Q: What does transition-state theory on r2SCAN+rVV10 give for trimethylaluminium adsorbed on methylated a-SiO₂ slab modeling SiOCH, bearing 2.8 Si-CH₃ groups and 1.4 OH groups per nm² (in-plane cell area 1.45 nm²) (remark: not checked against measurements; one patch of a glass that a learned potential made; the slab may have a lower form)?
A: The Arrhenius activation energy for molecular desorption (250 °C) is 0.90 eV, the log10 of the attempt frequency for molecular desorption in s⁻¹ at 250 °C is 17.9, the 150 °C rate constant for desorption as the intact molecule, as log10(k/s⁻¹) is 7.1, the 250 °C rate constant for desorption as the intact molecule, as log10(k/s⁻¹) is 9.2, the 350 °C rate constant for desorption as the intact molecule, as log10(k/s⁻¹) is 10.6 and the 450 °C rate constant for desorption as the intact molecule, as log10(k/s⁻¹) is 11.6.